{"compound": "monoclinic HfO2", "space_group": "P21/c", "system": "Lu on Hf's site next to Si on Hf's site, charge 0, spin 1/2, about C1 symmetry, nucleus: Lu with 7 O at 2.13 to 2.85 Å, part of the defect, 4.64 Å from the atom with the most spin", "method": "DD-PBE0 on HSE06 geometries", "remark": "a lower, rearranged state exists", "Voronoi spin population of the atom [electrons]": 0.003}